DFT results

[TASK on r2SCAN geometries] 4H-SiC (P63mc) with In on 0.781% of the Si sites (3.8×10²⁰ cm⁻³), periodic array of neutral dopants, site beside 4 C (hexagonal), at the undoped r2SCAN lattice, site symmetry 3m, no spin-orbit coupling (remark: not checked against measurements; another form is close in energy, and other methods may prefer it; its carriers are neither clearly free nor bound; the valence band edge is ill-defined): calculated mean height above the valence band edge of the minority-spin impurity band in the forbidden gap = 0.10 eV, calculated minority-spin in-gap impurity band minimum (energy above the VBM) = -0.02 eV, calculated minority-spin in-gap impurity band maximum above the valence band edge = 0.17 eV, occupation of the minority-spin impurity band in the band gap = 43 %, In site-projected character of the minority-spin impurity band (IB) within the bandgap = 10 %, combined contribution of the sites adjacent to the In dopant to the spin-minority defect band in the gap = 25 %
[r2SCAN meta-GGA] F-43m 3C-SiC with V impurities filling 3.12% of the C sites (N_V = 1.5×10²¹ cm⁻³), neutral dopants in a periodic supercell, lattice constants fixed at the undoped r2SCAN values, 3m site symmetry, without SOC (remark: not checked against measurements; its carriers are neither clearly free nor bound; the valence band edge is ill-defined): calculated mean height above the valence band edge of the minority-spin impurity band in the forbidden gap = 0.77 eV, calculated minority-spin in-gap impurity band minimum (energy above the VBM) = 0.57 eV, calculated minority-spin in-gap impurity band maximum above the valence band edge = 0.90 eV, occupation of the minority-spin impurity band in the band gap = 100 %, V site-projected character of the minority-spin impurity band (IB) within the bandgap = 42 %, combined contribution of the sites adjacent to the V dopant to the spin-minority defect band in the gap = 24 %
[r2SCAN meta-GGA] MgZnO2 (Pmc21) with Mo on 12.5% of the Mg sites (2.6×10²¹ cm⁻³), ordered alloy, periodic array of neutral dopants, at the undoped r2SCAN lattice, site symmetry 1, no spin-orbit coupling (remark: not checked against measurements; the host is distorted throughout the cell; another form is close in energy, and other methods may prefer it): calculated mean height above the valence band edge of the minority-spin impurity band in the forbidden gap = 2.33 eV, calculated minority-spin in-gap impurity band minimum (energy above the VBM) = 1.86 eV, calculated minority-spin in-gap impurity band maximum above the valence band edge = 2.49 eV, occupation of the minority-spin impurity band in the band gap = 100 %, Mo site-projected character of the minority-spin impurity band (IB) within the bandgap = 26 %, combined contribution of the sites adjacent to the Mo dopant to the spin-minority defect band in the gap = 16 %
[TASK on r2SCAN geometries] P4̅m2 InAlP₂ with Ge at 3.4×10²⁰ cm⁻³ on 1.56% of P sites, periodically doped ordered alloy, neutral impurities, r2SCAN cell parameters from before doping, excluding SOC (remark: not checked against measurements): calculated mean height above the valence band edge of the minority-spin impurity band in the forbidden gap = 0.51 eV, calculated minority-spin in-gap impurity band minimum (energy above the VBM) = 0.41 eV, calculated minority-spin in-gap impurity band maximum above the valence band edge = 0.66 eV, occupation of the minority-spin impurity band in the band gap = 0.0 %, Ge site-projected character of the minority-spin impurity band (IB) within the bandgap = 28 %, combined contribution of the sites adjacent to the Ge dopant to the spin-minority defect band in the gap = 25 %